{"compound": "CuSiO3", "space_group": "Pmma", "method": "r2SCAN+rVV10", "magnetic moment [μB per atom]": 0.00}